Computed values

Crystal	Space group	Case	Theory	Surface energy [J/m2]
(110) AlCuCo surface	F-43m, no. 216	3.9-Å-thick slab	SevenNet-l3i5 (machine-learned potential)	1.2